Computed values

a 4-atom Bi cluster on graphene, lowest heaped or upright form by r2SCAN+rVV10 → closest Bi···Bi contact within the cluster 2.98 Å, minimum distance to surface C atoms 3.74 Å, qB(cluster) 0.06 e, net Hirshfeld spin moment of the cluster 0.0 μB, cluster–support adhesion energy, E_adh (gas-phase cluster fixed in the adsorbed geometry as reference, positive for binding) 0.54 eV
polar orthorhombic (Pca21) HfO2, lattice-matched to the polar phase's (111) plane under -3% biaxial strain, in its own preferred orientation by energy by r2SCAN+rVV10 (remark: not checked against measurements) → smallest pseudocubic lattice constant 4.973 Å, intermediate pseudocubic lattice constant 4.990 Å, max(apc, bpc, cpc) 5.161 Å
appearance of Cl⁺ from gaseous MnCl(CO) under electron impact (co-products: Mn(CO) + 2 e⁻) by B2GP-PLYP-D3(BJ)//ωB97X-D3(BJ) (remark: not checked against measurements; spin-contaminated; a ligand is only loosely held, with no true bond) → thermochemical onset at 0 K 16.59 eV
wurtzite GaN in P63mc, Co on Ga's site, charge -1, spin 3/2, about C3v symmetry, nucleus: Co with 4 N at 2.02 to 2.03 Å, part of the defect and with the most spin by DD-PBE0 on HSE06 geometries (remark: transition-metal guests' couplings missed their lab check; the orbital term is left out, and may be large) → A_iso(⁵⁹Co) -114 MHz, anisotropic ⁵⁹Co hyperfine parameter b (A∥ = a + 2b) -2.23 MHz